Computed values

## CoPt7Ge2 (Cm)
SevenNet-0 (machine-learned potential) results
remark: without LO-TO splitting
highest optical phonon frequency at Γ: 235 cm-1